DFT results

1. orthorhombic La2SiO4Te [Pbcm]: r²SCAN rms vibrational amplitude of lanthanum along a single axis at T = 0 K 0.034 Å, rms vibrational amplitude of silicon along a single axis at T = 0 K 0.041 Å, rms vibrational amplitude of oxygen along a single axis at T = 0 K 0.056 Å, rms vibrational amplitude of tellurium along a single axis at T = 0 K 0.038 Å
2. trigonal KLiHfF6 [P-31c]: r²SCAN phonon free energy F_ph(50 K) 47 meV atom⁻¹, phonon free energy F_ph(100 K) 43 meV atom⁻¹, phonon free energy F_ph(200 K) 27 meV atom⁻¹, phonon free energy F_ph(298 K) 2 meV atom⁻¹, phonon free energy F_ph(600 K) -114 meV atom⁻¹, phonon free energy F_ph(1000 K) -325 meV atom⁻¹
3. cubic In4GeS4 [Pa-3]: r²SCAN orientation-averaged linear expansion coefficient α(300 K) 6.8 ppm/K, mean coefficient of linear thermal expansion from 300 to 1000 K 7.3 ppm/K, direction-averaged linear thermal expansivity at 300 K from a full quasi-harmonic calculation 7.0 ppm/K, mode-averaged Grüneisen parameter ⟨γ⟩ at T = 300 K 0.44, thermal pressure coefficient γ_V at 300 K 0.66 MPa/K, ΔV_ZP/V_static 0.37 % of volume
4. Mg2CdTeSe2 [Cmc21]: r2SCAN+rVV10 and r2SCAN piezoelectric stress coefficient e_33 maximized over crystal orientation 0.33 C/m2, largest longitudinal piezoelectric charge coefficient 7.5 pC/N, largest shear piezoelectric modulus d 12.4 pC/N, magnitude of the hydrostatic piezoelectric coefficient d_h 0.1 pC/N, maximum g_33 over all directions 97.3 mV m/N, max. thickness-mode k² 1.9 %
5. TiTa2C3 [Immm]: r²SCAN minimum tantalum–carbon bond distance d_min 2.20 Å, minimum titanium–carbon bond distance d_min 2.20 Å
6. tetragonal BaLaCrO4 [I4mm]: r2SCAN+U magnetic moment per atom 0.00 Bohr magnetons per atom
7. triclinic AuIn3O6 [P-1], T/K = 300: r²SCAN median free path of the heat carriers 49 nm, median velocity of the phonons responsible for heat conduction 2.9 km/s, median lifetime of the phonons responsible for heat conduction 14 ps
8. half-Heusler ScRhTe: r²SCAN max. thickness-shear k² 0.6 %, maximum effective transverse piezoelectric coefficient e_31,f 0.29 C/m2, (e_31,f²/ε)_max 0.47 GPa
9. hexagonal WTe2 [P-6m2], holes: HSE06 + SOC S at carrier concentration 1e+18 cm⁻³ and T = 600 K 543 μV K⁻¹, S at carrier concentration 1e+19 cm⁻³ and T = 600 K 346 μV K⁻¹, S at carrier concentration 1e+20 cm⁻³ and T = 600 K 158 μV K⁻¹, S at carrier concentration 1e+21 cm⁻³ and T = 600 K 48 μV K⁻¹
10. CaCu4Al8 [I4/mmm]: r²SCAN relative increase in electrical resistivity with temperature at 300 K 0.39 % per K, 77 K resistivity 1.1 μΩ-cm, electrical resistivity ρ at 300 K of a 8 nm wire oriented along the most favourable of the three axes 25 μΩ-cm, current-weighted carrier mean free path ℓ (300 K) 20 nm, τ_Drude (300 K) 23 fs, κ_e (Wiedemann–Franz, 300 K) 72 W m⁻¹ K⁻¹
11. rhombohedral Na3SmBr6 [R-3]: r2SCAN+rVV10 and r2SCAN band center of the strongest IR absorption 161 cm-1, integrated IR intensity (strongest peak) 385 km/mol, infrared intensity sum 1153 km/mol, maximum polar LO phonon wavenumber 214 cm-1
12. orthorhombic Ba3Ga2N4 [Pnna]: r²SCAN rms vibrational amplitude of barium along a single axis at T = 298 K 0.103 Å, rms vibrational amplitude of gallium along a single axis at T = 298 K 0.080 Å, rms vibrational amplitude of nitrogen along a single axis at T = 298 K 0.102 Å
13. Cu2CdGeTeSe3 [Cm]: r2SCAN+rVV10 E_f -0.34 eV/atom
14. trigonal Ti6O [P-31m], T/K = 300: r²SCAN (remark: metallic, and in good metals electrons carry most of the heat; the lattice part leaves out scattering by electrons, so may be too high) κ_e (Wiedemann–Franz, 300 K) 11 W m⁻¹ K⁻¹, a-axis phonon thermal conductivity κ_ph 14 W m⁻¹ K⁻¹, lattice contribution to the b-axis thermal conductivity 14 W m⁻¹ K⁻¹, lattice thermal conductivity along [001] 17 W m⁻¹ K⁻¹ [measured: Ti6O (phase not stated): thermal conductivity 4.39 W/(m K) (300 to 1100 K)]
15. α-Ta2C [P-3m1]: PBEsol + SOC resistivity ρ_a at T = 300 K 31 μΩ-cm, electrical resistivity along the c axis at 300 K 23 μΩ-cm [measured: resistivity 49 μΩ cm (293 K)]
16. orthorhombic Sr3Al2N4 [Pnna], T/K = 600: r²SCAN median v_g (heat carriers, highest-κ direction) 2.9 km/s, median heat-carrier lifetime in the most thermally conductive direction 0.56 ps
17. monoclinic GeOSe [P21/c], holes: HSE06 + SOC S at carrier concentration 1e+18 cm⁻³ and T = 600 K 726 μV K⁻¹, S at carrier concentration 1e+19 cm⁻³ and T = 600 K 528 μV K⁻¹, S at carrier concentration 1e+20 cm⁻³ and T = 600 K 331 μV K⁻¹, S at carrier concentration 1e+21 cm⁻³ and T = 600 K 142 μV K⁻¹
18. orthorhombic LiMnFeO4 [Imma], T/K = 600: r2SCAN+U lattice thermal conductivity along the a axis within a single 100 nm grain 6.6 W m⁻¹ K⁻¹, intragrain lattice thermal conductivity along b for a grain size of 100 nm 5.2 W m⁻¹ K⁻¹, phonon thermal conductivity in the c direction inside one 100 nm grain 5.3 W m⁻¹ K⁻¹
19. monoclinic NdSBr [P21/c]: r2SCAN+rVV10 phonon free energy F_ph(50 K) 27 meV atom⁻¹, phonon free energy F_ph(100 K) 21 meV atom⁻¹, phonon free energy F_ph(200 K) -2 meV atom⁻¹, phonon free energy F_ph(298 K) -36 meV atom⁻¹, phonon free energy F_ph(600 K) -184 meV atom⁻¹, phonon free energy F_ph(1000 K) -440 meV atom⁻¹
20. orthorhombic Sr4V3O10 [Immm]: r2SCAN+U (remark: has imaginary modes; without LO-TO splitting) highest Γ-point phonon frequency 622 cm-1
21. orthorhombic ordered Hg0.5Zn0.5S [Pmc21]: r²SCAN max. thickness-shear k² 3.7 %, maximum effective transverse piezoelectric coefficient e_31,f 0.56 C/m2, (e_31,f²/ε)_max 2.5 GPa
22. trigonal ordered Ba0.5Sr0.5ZnOTe [P3m1], holes: HSE06 + SOC maximum PF/τ at 300 K 5.4 ×10¹⁰ W/(m K² s), maximum PF/τ at 600 K 12 ×10¹⁰ W/(m K² s), maximum PF/τ at 900 K 18 ×10¹⁰ W/(m K² s)
23. orthorhombic LiH2PO4 [Pna21]: r²SCAN computed bandgap 6.35 eV
24. rhombohedral KPrS2 [R-3m], electrons: HSE S at carrier concentration 1e+18 cm⁻³ and T = 900 K -678 μV K⁻¹, S at carrier concentration 1e+19 cm⁻³ and T = 900 K -480 μV K⁻¹, S at carrier concentration 1e+20 cm⁻³ and T = 900 K -285 μV K⁻¹, S at carrier concentration 1e+21 cm⁻³ and T = 900 K -116 μV K⁻¹
25. tetragonal Tl2MnGeTe4 [I-42m]: r2SCAN+rVV10 (remark: without LO-TO splitting) highest Γ-point phonon frequency 227 cm-1
26. RuS2 [Pnnm]: r²SCAN average on-site force constant of Ru 317 N/m, average on-site force constant of S 230 N/m
27. triclinic ZnInGaTeS3 [P1], holes: r2SCAN + SOC S at carrier concentration 1e+18 cm⁻³ and T = 900 K 745 μV K⁻¹, S at carrier concentration 1e+19 cm⁻³ and T = 900 K 547 μV K⁻¹, S at carrier concentration 1e+20 cm⁻³ and T = 900 K 350 μV K⁻¹, S at carrier concentration 1e+21 cm⁻³ and T = 900 K 162 μV K⁻¹
28. tetragonal CaAg2SiTe4 [I-42m]: r2SCAN and r2SCAN+rVV10 highest frozen-ion linear electro-optic coefficient 5.03 pm/V
29. KMgAs [P4/nmm], at 300 K: r2SCAN+rVV10 lattice thermal conductivity along the a axis within a single 100 nm grain 4.7 W m⁻¹ K⁻¹, intragrain lattice thermal conductivity along b for a grain size of 100 nm 4.7 W m⁻¹ K⁻¹, phonon thermal conductivity in the c direction inside one 100 nm grain 1.6 W m⁻¹ K⁻¹
30. YbMg2Bi2 [P-3m1], electrons: r2SCAN + SOC (remark: The undoped crystal's own electrons and holes change the coefficient by 10 μV/K or more up to 10²⁰ per cm³ at 300 K, up to 10²⁰ at 600 K and up to 10²¹ at 900 K, and the second set's often at heavier doping and lower temperature too. Those values hang on the overlap, and on giving electrons and holes the same relaxation time. r2SCAN can close a real gap) maximum PF/τ at 300 K 11 ×10¹⁰ W/(m K² s), maximum PF/τ at 600 K 37 ×10¹⁰ W/(m K² s), maximum PF/τ at 900 K 66 ×10¹⁰ W/(m K² s)
31. BaCa2Si3O9 [P-1], holes: r2SCAN + SOC S at carrier concentration 1e+18 cm⁻³ and T = 900 K 742 μV K⁻¹, S at carrier concentration 1e+19 cm⁻³ and T = 900 K 543 μV K⁻¹, S at carrier concentration 1e+20 cm⁻³ and T = 900 K 344 μV K⁻¹, S at carrier concentration 1e+21 cm⁻³ and T = 900 K 129 μV K⁻¹
32. orthorhombic Al2SiO4F2 [Pnma]: r²SCAN minimum silicon–oxygen bond distance d_min 1.64 Å, minimum aluminum–fluorine bond distance d_min 1.79 Å